Crystal, System, Theory, Remark, Result
CCHC adsorbed on N-precovered Rh(111) with 4.0 N atoms per nm², 1.01 nm² cell, rev-vdW-DF2, -, adsorbate net charge from Bader charge analysis -0.52 e; change in work function due to adsorption -0.32 eV; highest adsorbate normal-mode frequency (harmonic approximation) 3055 1/cm
"Al bearing 2 CH3CH(CH2)CH3 ligands, adsorbed on the mixed Al–Sc-terminated (111) facet of Al3Sc", -, rev-vdW-DF2, -, "adsorbate net charge from Bader charge analysis -0.05 e; ΔWF on adsorption, 1.16 nm² per adsorbate -0.31 eV; highest adsorbate normal-mode frequency (harmonic approximation) 2998 1/cm"
SiH2Cl2 adsorbed on bare RuAl(110), "coverage 1.00 per nm², intact", r2SCAN+rVV10, "at best metastable, as a reacted form is lower in r2SCAN+rVV10", "Q_Bader(adsorbate), net -0.03 e; adsorbate-induced work function change -0.90 eV"
C6H5NH2 adsorbed on bare Ti(0001), "coverage 0.84 per nm², intact", r2SCAN+rVV10, the slab's magnetism is unchecked; the slab's magnetism is probably much exaggerated; some Bader basins are ill defined, "Q_Bader(adsorbate), net -3.08 e"
SF6 adsorbed on bare InP(110), "coverage 0.68 per nm², intact", r2SCAN+rVV10, "at best metastable, as a reacted form is lower in r2SCAN+rVV10", "Q_Bader(adsorbate), net -0.05 e; adsorption-induced vacuum level shift -0.16 eV"
CHC adsorbed on N-terminated ε-TaN(10-11), -, rev-vdW-DF2, -, "adsorbate net charge from Bader charge analysis -1.50 e; ΔWF on adsorption, 1.12 nm² per adsorbate 0.10 eV; highest adsorbate normal-mode frequency (harmonic approximation) 2864 1/cm"
H2 adsorbed on Mo(110) precovered with 7.1 F per nm², 1.12 nm² cell, rev-vdW-DF2, "the layer rearranges into a higher form than its reference, and a lower one may exist", adsorbate net charge from Bader charge analysis -0.09 e; change in work function due to adsorption -0.09 eV; highest adsorbate normal-mode frequency (harmonic approximation) 2709 1/cm
Rh(acac)2 adsorbed on Si-terminated MnP-type RhSi(011) (axes b < a < c), acac: acetylacetonate, rev-vdW-DF2, -, "adsorbate net charge from Bader charge analysis -1.78 e; ΔWF on adsorption, 1.58 nm² per adsorbate -0.98 eV; highest adsorbate normal-mode frequency (harmonic approximation) 3104 1/cm"
"AlEt3 adsorbed on Ge(100)-(2×1), with one H on each dimer atom", "coverage 0.78 per nm², intact", r2SCAN+rVV10, -, "Q_Bader(adsorbate), net -0.02 e; adsorption-induced vacuum level shift 0.22 eV"
Mo(CH3NCH2)(N(CH3)2) on the Si-termination of Mo3Si(110), -, rev-vdW-DF2, -, "adsorbate net charge from Bader charge analysis -0.83 e; ΔWF on adsorption, 1.35 nm² per adsorbate -0.82 eV; highest adsorbate normal-mode frequency (harmonic approximation) 3043 1/cm"
CH3C(C)CH3 on the (10-15) surface of ruthenium, -, rev-vdW-DF2, -, "adsorbate net charge from Bader charge analysis -0.59 e; ΔWF on adsorption, 1.35 nm² per adsorbate -0.54 eV; highest adsorbate normal-mode frequency (harmonic approximation) 3034 1/cm"
"CH3CH2CH2/TiSi(210) (Si termination, lattice parameters b < c < a)", -, rev-vdW-DF2, -, "adsorbate net charge from Bader charge analysis -0.63 e; ΔWF on adsorption, 0.97 nm² per adsorbate -0.79 eV; highest adsorbate normal-mode frequency (harmonic approximation) 3017 1/cm"
acetylacetone (enol) adsorbed on bare W(110), "coverage 0.88 per nm², intact", r2SCAN+rVV10, -, "Q_Bader(adsorbate), net -1.36 e; adsorbate-induced work function change -1.08 eV"
incoming Cl atom adsorbed on Ir(111) with 5.8 CO per nm² already on the surface, 1.03 nm² cell, rev-vdW-DF2, -, adsorbate net charge from Bader charge analysis -0.34 e; change in work function due to adsorption 0.00 eV; highest adsorbate normal-mode frequency (harmonic approximation) 232 1/cm
SiF2 on Si-terminated C54 TiSi2(111) with 17.6 preadsorbed Si atoms per nm², 1.36 nm² cell, rev-vdW-DF2, the surface itself rearranges; the layer rearranges into a lower form than its reference; the layer has a lower arrangement that the search missed; the search may have missed a lower arrangement of the layer, adsorbate net charge from Bader charge analysis -0.09 e; change in work function due to adsorption 0.35 eV; highest adsorbate normal-mode frequency (harmonic approximation) 852 1/cm
Ti(N(CH3)2)(NH3)Cp adsorbed on N/Ti-terminated TiN(100), -, rev-vdW-DF2, -, "adsorbate net charge from Bader charge analysis 0.19 e; ΔWF on adsorption, 1.34 nm² per adsorbate -0.50 eV; highest adsorbate normal-mode frequency (harmonic approximation) 3421 1/cm"
SiI4 adsorbed on bare α-Al2O3(0001), "coverage 0.73 per nm², intact", r2SCAN+rVV10, "at best metastable, as a reacted form is lower in r2SCAN+rVV10", "Q_Bader(adsorbate), net 0.06 e; adsorption-induced vacuum level shift -0.90 eV"
"SiH2(NHtBu)2 adsorbed on bare NiSi(010), in the setting Pnma, whose b is the shortest axis", "coverage 0.44 per nm², intact", r2SCAN+rVV10, "the thin slab distorts; the surface is metastable, as it has a lower form", "Q_Bader(adsorbate), net -0.14 e; adsorbate-induced work function change -0.87 eV"
AlH(N(CH3)3) adsorption on Al/Ni-terminated NiAl(110), -, rev-vdW-DF2, -, "adsorbate net charge from Bader charge analysis 0.98 e; ΔWF on adsorption, 0.94 nm² per adsorbate -1.66 eV; highest adsorbate normal-mode frequency (harmonic approximation) 3043 1/cm"
trisilylamine adsorbed on β-Si3N4(0001) with 6.0 F and 6.0 NH per nm², "coverage 0.67 per nm², intact", r2SCAN+rVV10, -, "Q_Bader(adsorbate), net 0.05 e; adsorption-induced vacuum level shift -0.03 eV"
"CO adsorbed on diamond(100)-(2×1), with one H on each dimer atom", "coverage 0.99 per nm², intact", r2SCAN+rVV10, -, "Q_Bader(adsorbate), net -0.01 e; adsorption-induced vacuum level shift 0.01 eV"
N adatom on clean amorphous InGaZnO4, coverage 0.86 per nm², r2SCAN+rVV10, "one small patch, and a learned potential made the glass; a bond of the surface opens", "Q_Bader(adsorbate), net -0.41 e; adsorption-induced vacuum level shift -0.08 eV; modulus of the adsorbate's Hirshfeld-projected spin magnetic moment 0.66 Bohr magnetons"
Co(acac)2 adsorbed on Si-terminated CoSi2(111) precovered with 16.1 Si per nm², "1.49 nm² cell, acac: acetylacetonate", rev-vdW-DF2, -, adsorbate net charge from Bader charge analysis -1.48 e; change in work function due to adsorption -1.16 eV; highest adsorbate normal-mode frequency (harmonic approximation) 3110 1/cm
BO adsorbate on γ-phase TiAl(110) with Al termination, -, rev-vdW-DF2, -, "adsorbate net charge from Bader charge analysis -1.74 e; ΔWF on adsorption, 1.37 nm² per adsorbate 0.16 eV; highest adsorbate normal-mode frequency (harmonic approximation) 1299 1/cm"
NH on clean Co(0001), "coverage 1.19 per nm², intact", r2SCAN+rVV10, -, "Q_Bader(adsorbate), net -0.82 e; adsorbate-induced work function change -0.36 eV; modulus of the adsorbate's Hirshfeld-projected spin magnetic moment 0.20 Bohr magnetons"
NH2(ads) on CoAl(110) with Al/Co termination, -, rev-vdW-DF2, -, "adsorbate net charge from Bader charge analysis -0.66 e; ΔWF on adsorption, 0.91 nm² per adsorbate -0.44 eV; highest adsorbate normal-mode frequency (harmonic approximation) 3413 1/cm"
SiH adsorbed on Mo/Si-terminated tetragonal MoSi2(110), -, rev-vdW-DF2, -, "adsorbate net charge from Bader charge analysis -0.29 e; ΔWF on adsorption, 1.25 nm² per adsorbate 0.03 eV; highest adsorbate normal-mode frequency (harmonic approximation) 2100 1/cm"
"C2H6-adsorbed hydroxylated bixbyite Y2O3 (111) surface, 3.1 bridging OH groups/nm²", "coverage 0.52 per nm², intact", r2SCAN+rVV10, -, "Q_Bader(adsorbate), net -0.03 e; adsorption-induced vacuum level shift -0.07 eV"
"tricarbonyl(2,3-dimethylbutadiene)ruthenium adsorbed on Si(100)-(2×1), with one OH and one H on each dimer, and every OH on the same side of the row", "coverage 0.85 per nm², intact", r2SCAN+rVV10, -, "Q_Bader(adsorbate), net -0.01 e; adsorption-induced vacuum level shift -0.05 eV"
SiI2N(C(CH3)(NCH(CH3)2))(CH(CH3)2) adsorbed on Co/Si-terminated CoSi(100), -, rev-vdW-DF2, "some starts fell apart, so it may be short-lived", "adsorbate net charge from Bader charge analysis -0.27 e; ΔWF on adsorption, 1.56 nm² per adsorbate -0.69 eV; highest adsorbate normal-mode frequency (harmonic approximation) 3102 1/cm"
"NH3 on H-terminated Si0.5Ge0.5(100)-(2×1), with one H per dimer atom", "coverage 0.82 per nm², intact", r2SCAN+rVV10, one random arrangement of the alloy, "Q_Bader(adsorbate), net 0.00 e; adsorption-induced vacuum level shift -0.27 eV"
"SiMe2(NMe2)2 adsorbed on hydroxylated hexagonal La2O3(0001), with 10.0 OH per nm²", "coverage 0.83 per nm², intact", r2SCAN+rVV10, "one of several forms of this termination; the surface is metastable, as it has a lower form", "Q_Bader(adsorbate), net 0.01 e; adsorption-induced vacuum level shift -0.26 eV"